A neutral vacancy on the Mn sublattice (V_Mn) in MnHgSe2 (P6_3/mmc, No. 194) (32 atoms/cell) was studied in PBEsol, where its D(E) averaged from about 0.4 eV below to about 0.4 eV above EF equals 0.461 states/eV per atom, its spin polarization P close to the Fermi level equals -14.11 %, its total spin magnetic moment of the cell equals 17.87 μ_B and its highest spin magnetic moment among all atomic sites equals 2.662 μ_B.
Within PBEsol, Mg substituting for Ti (6-fold site) in TiO (P-62m) (1 in 18) is found to have a D(E) averaged from about 0.4 eV below to about 0.4 eV above EF of 0.174 states/eV per atom.
A neutral vacancy on the In sublattice (V_In) (site 2 of 5) in In5NP4 (Cm, No. 8) (30-site supercell, all Δμ = 0 relative to the elemental phases) was studied in PBEsol, where its energy of formation equals 3.84 eV.
The (100) surface of IrSn4 (P4/nbm) (6.3 Å film) was studied in LDA (remark: doubtful: it includes the strain energy of another functional's geometry), where its surface energy per unit area equals 0.75 J m-2.
Ga substituting for Al (next to 1 As and 3 Sb) in Al4PAsSb2 (P3m1) (1 in 36) was studied in HISS, where its calculated widest band gap in the vicinity of the Fermi level equals 1.367 eV and its calculated HOMO-LUMO energy gap ΔEHL equals 1.367 eV.
A neutral vacancy on the C sublattice (v_C) in NbV2C2 (R-3m, No. 166) (35 atoms/cell) was studied in WC, where its D(E) averaged from about 0.4 eV below to about 0.4 eV above EF equals 0.532 states/eV per atom.
The (110) surface of PtZnIn (F-43m, No. 216) (thickness t = 6.5 Å) was studied in HSE06 (remark: doubtful: it includes the strain energy of another functional's geometry), where its surface energy per unit area equals 0.96 J m-2.
Ce substituting for Th (Ce_Th) in a sheet of Th2S2SeH2 (doped with 25% cerium) was studied in HISS (remark: doubtful), where its ionization potential (IP) equals 8.31 eV.
The (100) surface of CaIrNiP2 (I-4m2, No. 119) (thickness t = 5.9 Å) was studied in TM (remark: doubtful: it includes the strain energy of another functional's geometry), where its surface energy per unit area equals 1.34 J m-2.
Within r2SCAN, Sn substituting for In (Sn_In) (next to 3 Ag, 12 Cu and 1 In) in AgCu8In3 (P3m1, No. 156) (1/9 substitution) is found to have a D(E) averaged from about 0.4 eV below to about 0.4 eV above EF of 0.285 states/eV per atom.
Within HSE06, the (0001) surface of Lu2O3 (R-3c, No. 167) (thickness t = 9.8 Å) is found to have a surface energy per unit area of 1.65 J m-2.
HfTa3Sb4 (R3, No. 146) was studied in r²SCAN+SOC, where its atomic volume equals 20.3 Å³ per atom.
The (100) surface of Ag2Te2Se (C2/m, No. 12) (thickness t = 13.8 Å) was studied in LDA (remark: doubtful: it includes the strain energy of another functional's geometry), where its surface energy per unit area equals 0.52 J m-2.
Ga6Te4SeS (Cm, No. 8) was studied in N12, where its me* equals 0.30 mₑ.
LiFePb2O6 (C2/c) was studied in r2SCAN (remark: not the ground state), where its atomic volume equals 13.2 Å³ per atom.
Within HSE06, Y substituting for In in phi-AgIn2 (I4/mcm) (1 in 16) (remark: doubtful: it includes the strain energy of another functional's geometry) is found to have a substitution energy E_sub of -1.24 eV.
SrIr2Zn (R-3m) was studied in HSEsol, where its D(E) averaged from about 0.4 eV below to about 0.4 eV above EF equals 0.484 states/eV per atom.
Within PBEsol+DMFT, Re on the Sn site in CuAl2-type FeSn2 (1 in 16) (remark: not the ground state) is found to have a maximum dynamically screened moment of a d shell in the paramagnetic state of 1.216 μ_B and a largest instantaneous d-shell magnetic moment of 2.012 μ_B.
Br substituting for O (Br_O) (4-fold site) in GdFeO3-type LaTiO3 (1/24 substitution) was studied in MACE-MPA-0 (machine-learned potential), where its substitution energy E_sub equals 6.11 eV.
Ge substituting for As (Ge_As) (site 4 of 4) in InGa6As7 (I-4m2, No. 119) (1/35 substitution) was studied in HSE06, where its calculated widest band gap in the vicinity of the Fermi level equals 0.890 eV and its calculated HOMO-LUMO energy gap ΔEHL equals 0.000 eV.
MgV2Cl6 (C2/m, No. 12) was studied in MS1 (remark: not the ground state), where its highest spin magnetic moment among all atomic sites equals 2.665 μ_B.
Within HSE06, a neutral Mg antisite on the Gd site (Mg_Gd) in MgGd3AlS7 (P6_3, No. 173) (24 atoms/cell) (remark: doubtful: the run may have ended in a false, metastable or unconverged electronic or spin state) is found to have a calculated widest band gap in the vicinity of the Fermi level of 2.821 eV, a calculated HOMO-LUMO energy gap ΔEHL of 0.000 eV, a total spin magnetic moment of the cell of 34.48 μ_B and a highest spin magnetic moment among all atomic sites of 6.870 μ_B.
Within HSE06, the (100) surface of ZrCoBC (P4/nmm, No. 129) (thickness t = 8.4 Å) is found to have a D(E) averaged from about 0.2 eV below to about 0.2 eV above EF of 0.239 states/eV per atom.
Within SOGGA, the (10-10) surface of SnSiGe2 (P-3m1, No. 164) (film thickness: 10.7 Å, termination: H) is found to have an electron affinity of 3.95 eV.